Computed values

When an O atom (bonded to 1 In, 1 Ga and 1 Zn; to 1 In, 1 Ga and 2 Zn without the defect; 3.64 Å from the defect) at interstitial H (charge -1; as a hydroxyl; nearest metals Ga at 2.6 Å, Zn at 2.6 Å, Zn at 2.7 Å, In at 3.0 Å and Ga at 3.2 Å) in amorphous InGaZnO4 is calculated with r2SCAN (remark: such values missed their lab check; a learned potential made the glass; it may ionize in a larger cell; metals trap two of the electrons, and in HSE06 such forms are almost never as stable as charge +1; includes a lasting rearrangement of the glass), the ¹⁷O quadrupolar coupling constant C_Q is 4.91 MHz and the quadrupolar asymmetry parameter η$_Q$ is 0.85.